[LDA] As₂TeSeBr₂ (Pm), Pm order with 62% unlike pairs (remark: doubtful: it includes the strain energy of another functional's geometry): energy per atom referenced to the Pm-ordered phase with 46% unlike pairs = 148.3 meV atom⁻¹